monoclinic Ag₂PdF₄ (#14), (010) facet, 4.4 Å thick film; DFT (LDA); E_vac − E_VBM: 7.03 eV
monoclinic InGa₂Al₅As₈ (#8), B dopant on an Al site (site 1 of 5), 1/10 substitution; DFT (LDA) (remark: doubtful: it includes the strain energy of another functional's geometry); substitution energy E_sub: 2.21 eV